formula	case	method	remark	initial-state ΔBE(In 1s) vs. the In mean in the defect-free film [eV]	initial-state indium 1s core-electron binding energy minus that of the same atom without the defect [eV]
am-In2O3	In atom (bonded to 5 O; to 4 O without the defect; 2.89 Å from the defect) at interstitial H (charge -1; as a hydroxyl; nearest metals In at 2.4 Å, In at 2.6 Å, In at 2.6 Å, In at 2.9 Å and In at 2.9 Å)	r2SCAN	not checked against measurements; a learned potential made the glass; it may ionize in a larger cell; metals trap two of the electrons, and in HSE06 such forms are almost never as stable as charge +1; includes a lasting rearrangement of the glass; without the cell's charged background, about 0.2 eV higher per unit of positive charge; with the core hole its sign may differ	0.37	0.01
amorphous indium zinc oxide with an atomic In:Zn ratio of 2:1	In atom (bonded to 5 O; 3.09 Å from the defect) at an O vacancy holding one H (charge +1; as H on metal; the missing O was bonded to 3 In and 1 Zn; nearest metals In at 1.9 Å, In at 2.3 Å, In at 2.3 Å, Zn at 2.7 Å and In at 3.3 Å)	r2SCAN	not checked against measurements; a learned potential made the glass; without the cell's charged background, about 0.2 eV higher per unit of positive charge; with the core hole its sign may differ	-0.12	-0.14